Simulation summary

crystal, symmetry, system, functional, result
RbTlSiS3, C2/m, -, r2SCAN+rVV10, formation energy from the elements -1.01 eV per atom
La2Nb2O5Se2, I4/mmm, -, r²SCAN, magnitude of CQ(Nb) 28.3 MHz; max. NQR freq. (Nb) 4.72 MHz; selenium electric field gradient (Vzz) 5.35 ×10²¹ V/m²; electric field gradient asymmetry η at the selenium nucleus 0.00
Sn5Sb4Se, I4/mmm, -, r2SCAN+rVV10, mean atoms-in-molecules (AIM) basin volume for Sn 25.0 Å^3; mean atoms-in-molecules (AIM) basin volume for Sb 31.3 Å^3; mean atoms-in-molecules (AIM) basin volume for Se 30.1 Å^3
C6H6CdCl2N4, P21/c, -, r2SCAN+rVV10, "n-type DOS effective mass 17 mₑ; effective conduction band density of states (300 K) 1.7e+21 cm^-3; energy separation to the next conduction band 0.00 eV; valence-band hole effective mass 23 mₑ; m*_DOS,h 18 mₑ; hole effective density of states (Nv) at 300 K 1.9e+21 cm^-3"
cesium neptunium bromide Cs2NpBr6, Fm-3m, -, r2SCAN+rVV10, volume 36.7 A^3/atom
K2TiI2Cl4, I4/mmm, -, r2SCAN + SOC, valence-band spin splitting 0.00 meV; VB spin-splitting coefficient α 0.00 eV Å; energy separation of the spin-split conduction bands 0.00 meV; conduction-band spin-splitting coefficient α 0.00 eV Å
C4H5AgN4O3, P21, -, r2SCAN+rVV10, mean atoms-in-molecules (AIM) basin volume for Ag 21.0 Å^3; mean atoms-in-molecules (AIM) basin volume for C 8.3 Å^3; mean atoms-in-molecules (AIM) basin volume for O 15.0 Å^3; mean atoms-in-molecules (AIM) basin volume for N 11.7 Å^3; mean atoms-in-molecules (AIM) basin volume for H 4.4 Å^3
1T-VSeS, -, -, r2SCAN+rVV10, V 3d partial density of states at the Fermi level per eV per V atom 0.75; Se 4p partial density of states at the Fermi level per eV per Se atom 0.11; S 3p partial density of states at the Fermi level per eV per S atom 0.067
Cs3Rb3NiF8, R-3m, -, r2SCAN+U, average Bader charge of Cs 0.90 e; average Bader charge of Rb 0.89 e; average Bader charge of Ni 1.48 e; average Bader charge of F -0.86 e
Rb2KVI6, R-3, -, HSE06, magnitude of the largest V magnetic moment within atomic spheres 1.98 Bohr magnetons
NH4SnBr3, P21, -, r2SCAN+rVV10, mean atoms-in-molecules (AIM) basin volume for N 15.3 Å^3; mean atoms-in-molecules (AIM) basin volume for H 3.1 Å^3; mean atoms-in-molecules (AIM) basin volume for Sn 23.8 Å^3; mean atoms-in-molecules (AIM) basin volume for Br 39.6 Å^3
barium zinc vanadium oxide BaZnV2O7, P21/c, -, r²SCAN, shear modulus G 22.7 GPa; Young modulus 59.6 GPa; Poisson ratio 0.31; mass density 4.43 g/cc; inverse volume compressibility 48.3 GPa; universal anisotropy 0.95
calcium yttrium aluminum oxide CaYAlO4, I4mm, -, r²SCAN, ratio of bulk modulus to shear modulus 1.55; vl 8.47 km/s; transverse speed of sound 4.99 km/s; vm 5.53 km/s; Debye temp. 736 K; minimum phonon thermal conductivity 2.1 W m⁻¹ K⁻¹
CsAg2SnCl8, P-1, 119Sn Mössbauer spectrum, r2SCAN+rVV10, δ(Sn) relative to CaSnO3 or SnO2 0.70 mm/s; quadrupole splitting ΔEQ of Sn -0.26 mm/s; tin electric field gradient (Vzz) 2.77 ×10²¹ V/m²; electric field gradient asymmetry η at the tin nucleus 0.92
V-Cr-Ir compound VCrIr2, P4/mmm, -, r²SCAN, C11 390 GPa; C12 189 GPa; C13 204 GPa; C33 425 GPa; C44 185 GPa; C66 182 GPa
Nb-Cr-Pt compound NbCrPt6, P4/mmm, -, r²SCAN, density of states at the Fermi energy including spin-orbit interaction 0.67 per eV per atom; cohesive energy Ec including the spin-orbit interaction 5.61 eV per atom